formula, space group, system, theory, remark, result
beta-Ga2O3, C2/m, "Ca on Ga's site next to a vacancy of O, on the O site with 3 Ga neighbours at a mean 1.91 Å and the Ga site with 6 O neighbours at a mean 2.00 Å, net spin 1 μB at charge +2 and 0 μB at charge +1, in a metastable form at charge +2", DD-r²SCAN, -, (2+/+) level relative to the valence band maximum 1.02 eV; (2+/+) level's depth below the conduction band minimum 4.52 eV
Al₇BN₈, No. 8, "point defect Sc_Al, chemically ordered alloy, 4b site, 4 N neighbors, mean bond length 1.90 Å", DD-RSH-CAM, less sure for a partly filled d or f shell; a charge may not be stable; the carriers may be the host's own, (2-/4-) level relative to the valence band maximum 5.79 eV; (2-/4-) level's depth below the conduction band minimum 0.11 eV
CaF2, Fm-3m, interstitial Au, G0W0@r²SCAN + r²SCAN relaxation energies, "a lower state may be missing; the guest may have taken a host atom's site; spin-orbit coupling matters here, and is left out; less sure for a partly filled d or f shell; an unsure finite-size correction; the carriers may be the host's own; a charge may not be stable; the host's gap may be too narrow; not converged with the cell's size; not checked against measurements", (3+/2+) level relative to the valence band maximum 2.56 eV
orthorhombic antimony triselenide, -, "point defect Mg_Sb, 4c Wyckoff site, 6 Se neighbors, mean distance 2.95 Å", hybrid DFT (HSE06), not checked against measurements, (+/-) level relative to the valence band maximum 0.40 eV; (+/-) level's depth below the conduction band minimum 1.05 eV
wurtzite gallium(III) nitride, No. 186, "Liᵢ–Ca_Ga pair, charge-state-specific ground-state geometry", hybrid DFT (HSE06), not checked against measurements, "(+/0) level relative to the valence band maximum 0.29 eV; pressure coefficient of the energy separation from the VBM up to the (+1/0) level 6 meV/GPa; pressure coefficient of the (+1/0) transition level relative to the conduction band, as depth below the CBM 32 meV/GPa"
Si2CN4, Aea2, "vanadium (V, which isn't a vacancy) on C's site", r²SCAN with HSE06 band edges, less sure for a partly filled d or f shell; an unsure finite-size correction; the carriers may be the host's own; a charge may not be stable; the host's gap may be too narrow; this method missed its lab check, (2-/3-) level relative to the valence band maximum 5.04 eV; (2-/3-) level's depth below the conduction band minimum 0.73 eV
zinc-blende indium(III) phosphide, No. 216, "point defect Rh_In, net magnetization 1 μB (q = +1), 2 μB (q = 0)", DD-r²SCAN, the spin is unsure, (+/0) level relative to the valence band maximum 0.55 eV; (+/0) level's depth below the conduction band minimum 0.92 eV
Aurivillius-phase SrBi2Ta2O9, Cmc21, interstitial Au, r²SCAN with HSE06 band edges, "a lower state may be missing; spin-orbit coupling matters here, and is left out; less sure for a partly filled d or f shell; an unsure finite-size correction; the host's gap is unsure", (5+/3+) level relative to the valence band maximum 0.86 eV; (5+/3+) level's depth below the conduction band minimum 2.91 eV
4H-silicon carbide, -, "Cᵢ–Sc_Si pair, Si k-site, spin moment 1 μB at q = 0, 0 μB at q = -1, not the ground-state structure at q = -1 but a metastable one", DD-r²SCAN, -, (0/-) level relative to the valence band maximum 2.21 eV; (0/-) level's depth below the conduction band minimum 1.29 eV
ordered Ga₀.₈₇₅Al₀.₁₂₅As, No. 216, "point defect H_As, site 16e of an ordered alloy, 4 Ga neighbours, ⟨d⟩ = 2.46 Å", hybrid DFT (HSE06), "spin-orbit coupling matters here, and is left out", (2+/0) level relative to the valence band maximum 0.63 eV; (2+/0) level's depth below the conduction band minimum 0.85 eV; (0/2-) level relative to the valence band maximum 1.13 eV; (0/2-) level's depth below the conduction band minimum 0.36 eV
one Sn interstitial in organosilicate glass (SiCOH) with one CH3 per Si, -, mean over the most stable site of each cell, PBEsol on r²SCAN geometries, not checked against measurements; the glass is a bond-switching model, (2+/+) level relative to the valence band maximum 1.62 eV; (+/0) level relative to the valence band maximum 2.13 eV
B3 aluminum arsenide, -, "point defect Mn_Al, charge-state-specific ground-state geometry", hybrid DFT (HSE06), not checked against measurements, "(+/0) level relative to the valence band maximum 0.03 eV; pressure coefficient of the energy separation from the VBM up to the (+1/0) level 3 meV/GPa; pressure coefficient of the (+1/0) transition level relative to the conduction band, as depth below the CBM -24 meV/GPa"
corundum (aluminum oxide), -, "La_Al–Hf_Al pair, charge-state-specific ground-state geometry", hybrid DFT (HSE06), its two charges lie on unlike sites or axes; not checked against measurements, "(0/-) level relative to the valence band maximum 7.39 eV; pressure coefficient of the energy separation from the VBM up to the (0/-1) level 21 meV/GPa; pressure coefficient of the (0/-1) transition level relative to the conduction band, as depth below the CBM 31 meV/GPa"
ordered Mg₀.₅Zn₀.₅Se, No. 115, "point defect Siᵢ, atomically ordered alloy", G0W0@r²SCAN + r²SCAN+rVV10 relaxation energies, a lower state may be missing; a charge may not be stable; the host's gap may be too narrow; not converged with the cell's size; not checked against measurements, (2+/+) level relative to the valence band maximum 1.80 eV; (+/0) level relative to the valence band maximum 1.89 eV; (0/2-) level relative to the valence band maximum 3.27 eV
stibnite antimony sulfide, No. 62, "point defect P_Sb, 4c Wyckoff site, 6 S neighbors, mean distance 2.84 Å", hybrid DFT (HSE06), a lower state may be missing, (2+/0) level relative to the valence band maximum 0.50 eV; (2+/0) level's depth below the conduction band minimum 1.33 eV
cubic diamond (carbon), -, "Vac_C–Mg_C pair, net magnetization 1 μB (q = +1), 0 μB (q = 0)", hybrid DFT (HSE06), the spin is unsure; may be a broken-symmetry spin state, (+/0) level relative to the valence band maximum 0.37 eV; (+/0) level's depth below the conduction band minimum 4.93 eV
rutile stannic oxide, -, "point defect S_O, total magnetization (μB): 0 for q = +6, 1 for q = +5, metastable minimum for q = +5", hybrid DFT (HSE06), it has rearranged away from the named sites; one charge is never the lowest (negative U); the same atoms are lower as another defect; an unsure charge correction, (6+/5+) level relative to the valence band maximum 1.82 eV; (6+/5+) level's depth below the conduction band minimum 1.04 eV
cubic aluminium phosphide, -, point defect Pt_Al, hybrid DFT (HSE06), "spin-orbit coupling matters here, and is left out; less sure for a partly filled d or f shell", (+/0) level relative to the valence band maximum 0.75 eV; (+/0) level's depth below the conduction band minimum 1.53 eV; (0/-) level relative to the valence band maximum 1.20 eV; (0/-) level's depth below the conduction band minimum 1.08 eV
diamond cubic silicon, -, "S_Si–Au_Si pair, charge-state-specific ground-state geometry", DFT (r2SCAN), the spin is unsure, "(+/0) level relative to the valence band maximum 0.35 eV; pressure coefficient of the energy separation from the VBM up to the (+1/0) level -3 meV/GPa; pressure coefficient of the (+1/0) transition level relative to the conduction band, as depth below the CBM -14 meV/GPa"
ordered In₀.₂₅Al₀.₇₅P, No. 215, "point defect Sb_Al, atomically ordered alloy", hybrid DFT (HSE06), the host's gap may be too narrow, (2+/+) level relative to the valence band maximum 1.16 eV; (2+/+) level's depth below the conduction band minimum 1.24 eV; (+/0) level relative to the valence band maximum 1.55 eV; (+/0) level's depth below the conduction band minimum 0.85 eV
beta-silicon nitride, No. 176, "Vac_N–C_N pair, N sites with 3 Si ligands, mean bond length 1.73 Å, and 3 Si ligands, mean bond length 1.74 Å, net spin moment 1 μB when the charge is +1 and 0 μB when it is 0, metastable geometry at charge +1", DD-r²SCAN, one charge is never the lowest (negative U), (+/0) level relative to the valence band maximum 1.60 eV; (+/0) level's depth below the conduction band minimum 5.35 eV
ordered Hf₀.₅Zr₀.₅O₂, No. 2, "point defect Kᵢ, atomically ordered alloy", G0W0@r²SCAN + r²SCAN relaxation energies, a lower state may be missing; the host's gap may be too narrow; the carriers probably lie mostly on the host's atoms; not converged with the cell's size; not checked against measurements, (+/0) level relative to the valence band maximum 5.06 eV
Ni interstitial in a-Ta₃N₅, -, mean over the most stable site of each cell, PBEsol on r²SCAN geometries, not checked against measurements; a learned potential made the glass; an electronic state is unsure; this method may prefer other sites, (3+/2+) level relative to the valence band maximum 0.68 eV; (2+/+) level relative to the valence band maximum 0.75 eV
ordered ZnSe₀.₂₅S₀.₇₅, No. 215, "point defect B_Se, atomically ordered alloy", hybrid DFT (HSE06), the host's gap may be too narrow, (3+/+) level relative to the valence band maximum 1.14 eV; (3+/+) level's depth below the conduction band minimum 1.89 eV; (+/-) level relative to the valence band maximum 1.24 eV; (+/-) level's depth below the conduction band minimum 1.80 eV; (-/2-) level relative to the valence band maximum 2.39 eV; (-/2-) level's depth below the conduction band minimum 0.64 eV